DFT results

## gaseous MoO2Br2⁺, doublet, cation of: dibromodioxomolybdenum
ωB97X-D3(BJ) results
zero-point vibrational energy: 0.231 eV
lowest harmonic vibrational wavenumber: 97 cm⁻¹
largest harmonic wavenumber: 1142 cm⁻¹